DFT results

TDDFT on the F centre (PBE0, in an embedded cluster) predicts that Rb2KMg2F7 [#139] has a TDDFT mean energy of the F-centre absorption band of 3.46 eV, a TD-DFT energy of the lowest component of the F-centre absorption band of 3.42 eV and a F-centre absorption band splitting by time-dependent density functional theory of 0.14 eV.

evGW0 predicts that Y2AgAlO5 [#187] has a calculated band gap of 5.1 eV.

r2SCAN+U gives CsBiWO6 [#74] a K0 of 106 GPa.

r²SCAN gives NbMoSb [P4/nmm] a volume per atom of 20 A^3/atom.